Calculated properties

Compound; System; Theory; Remark; Result
Si-O bond-breaking step in wet etching of Hf silicate by aqueous HF2⁻ (cluster model SiF3-OHf(OH)3); 3 further explicit waters, etchant at 1 mol/L, an alternative to the lowest path found, associative path; LC-ωPBE-D3(BJ)/SMD//B3LYP-D4; "this method missed its lab check; the metal has fewer neighbors than in many solids, so may react far more easily than its film; the metal may hold too few waters; forms with a further bridge, which can be much lower, were left out"; Gibbs free energy barrier at 25 °C (largest rise from the reactants or any preceding minimum) 55.4 kJ/mol
single Cl-for-O substitution in an amorphous oxide with cation composition In:Ga:Zn = 3:1:1; at an O site originally bonded to Zn at 2.07 Å, In at 2.12 Å, In at 2.16 Å, In at 2.22 Å; r2SCAN; "a learned potential made the glass; not checked against measurements; one site in one model"; Fermi level, counted upwards from the conduction band minimum, at which the ion takes two electrons and parts into a neutral O vacancy and a distant ion (charge +1) 0.54 eV